How well do first-principles methods describe FeB (Pnma)?

Band gap. Calculations give 0.00 eV with vdW-DF-cx, 0.00 eV with LDA (VWN), 0.00 eV with LAK, 0.00 eV with TM, 0.00 eV with WC, 0.00 eV with GGA-PBE, 0.00 eV with DFT-LDA, 0.00 eV with MS2, 0.00 eV with r²SCAN, 0.00 eV with AM05, 0.00 eV with GGA-PBEsol, 0.00 eV with OFR2, 0.00 eV with PBEsol+DMFT and 0.00 eV with RPBE. Experiment gives 0 eV (a metal, no gap).